Calculated properties

Calculations on wurtzite GaN with Sr on 25% of the cation sites and Si on 25% of the cation sites (stress-free, one quasi-random Ga24Sr12Si12N48 cell) with r²SCAN+rVV10 yield a (Z*11 + Z*22)/2 of Ga, mean, with axis 3 along c of 2.72 e, a mean Z*zz of Ga (z ∥ c) of 2.80 e, a (Z*11 + Z*22)/2 of Sr, mean, with axis 3 along c of 2.36 e, a mean Z*zz of Sr (z ∥ c) of 2.41 e, a (Z*11 + Z*22)/2 of Si, mean, with axis 3 along c of 3.10 e and a mean Z*zz of Si (z ∥ c) of 3.21 e.